RhCuTe4 (rhodium copper telluride) (P2/m, monoclinic), +0.8% uniaxial strain along [100] by HSE06 -> density of states N(E) averaged over approximately EF ± 0.2 eV 0.218 states/eV per atom
In2Ge2Ga2Te5Se (Amm2, orthorhombic) by HISS -> calculated energy gap 0.0 eV